Computed values

- glassy SiO2 of low density, one Xe atom, passing through a ring of 10 Si and 10 O at one periodic cell's bottleneck, centred 2.04 Å from the nearest atom of the undisturbed structure, closest contact 2.93 Å between Xe of the gas and O of the glass: transition-state theory on r2SCAN+rVV10 (remark: not checked against measurements; the glass is a bond-switching model; uncertain by an order of magnitude or more; a real film may be far more permeable) log10 of the permeability in mol/(m s Pa) (that cell's, dilute gas, 200 °C) -31.4, log10 of the permeability in mol/(m s Pa) (that cell's, dilute gas, 400 °C) -26.3, log10 of the permeability in mol/(m s Pa) (that cell's, dilute gas, 900 °C) -21.1